Computed values

Task: estimate the r2SCAN result for In4Ag7AuBi2Sb2 (Cm).
Answer: average distance from Au to its 9 nearest neighbors 2.951 Å and average distance from Ag to its 9 nearest neighbors 2.990 Å